DFT results

low-cristobalite SiO2 (101) facet terminated by single silanols at 4.9/nm², surface O atom (bonded to H and Si, and to In of the adsorbate; donating an H bond to O; 0.1 Å below the adsorbate-free surface's top heavy atom) beside intact adsorbed InCl3, adsorbate coverage of 0.61 per nm²; r2SCAN on r2SCAN+rVV10 geometries; Bader charge of O (ground state): -1.48 e; Bader charge of O (with the core hole, counting its charge): -0.93 e